Crystal, Symmetry, Functional, Remark, Result
Sc6Co2In, Immm, r2SCAN, "metallic, and in good metals electrons carry most of the heat", bulk-to-shear modulus ratio 1.85; longitudinal wave velocity 5.28 km s⁻¹; speed of sound (transverse waves) 2.96 km s⁻¹; average sound velocity 3.29 km s⁻¹; θD 359 K; κ_min 0.84 W m⁻¹ K⁻¹
Ba2RhF8, "C2/m, no. 12", HSE06, -, largest sphere-integrated Rh moment magnitude 0.60 μ_B
V2Te2O9, P21/c, r2SCAN shifted to the HSE06 gap, -, long-wavelength refractive index 2.24; ε∞ 5.03; n(589 nm) 2.35; Δn (long-wavelength limit) 0.144; birefringence at 589 nm 0.164; constringence 15
TiNi4Pt, "P6/mmm, no. 191", r2SCAN, -, mean imaginary part of the interband dielectric function from 800 to 2500 nm 56
CeZn2Ga2, I4/mmm, r2SCAN, -, Ce-5d N(EF) per eV per Ce atom 0.62; Ce-4f N(EF) per eV per Ce atom 0.73; Zn-3d N(EF) per eV per Zn atom 0.012; Ga-4s N(EF) per eV per Ga atom 0.036; Ga-4p N(EF) per eV per Ga atom 0.24
Rb7Fe2O8, "P2_1/c, no. 14", r2SCAN+U, -, magnetic moment 0.41 Bohr magnetons per atom
La4NiIr3, "Pmm2, no. 25", r2SCAN, -, ε2 at 0.5 eV excluding the intraband (Drude) term 31; ε2 at 0.75 eV excluding the intraband (Drude) term 31; ε2 at 1 eV excluding the intraband (Drude) term 32; ε2 at 1.25 eV excluding the intraband (Drude) term 34; ε2 at 1.5 eV excluding the intraband (Drude) term 32; ε2 at 2 eV excluding the intraband (Drude) term 28
iron(II) molybdate, "P2_1/c, no. 14", r2SCAN+U, -, first-neighbor distance r(Mo–O) 1.75 Å; first-neighbor distance r(Fe–O) 2.02 Å